| crystal | space group | theory | intraband plasma frequency [eV] | r.m.s. Fermi speed [×10⁵ m/s] | electrical resistivity times electron MFP [×10⁻¹⁶ Ω m²] | lowest free-carrier plasma energy [eV] | Drude plasma energy (maximum over directions) [eV] | figure of merit ρλ along the optimal transport axis [×10⁻¹⁶ Ω m²] |
|---|---|---|---|---|---|---|---|---|
| Y2GaAs | No. 63 | r2SCAN | 2.70 | 4.23 | 31.3 | 1.20 | 3.27 | 22.3 |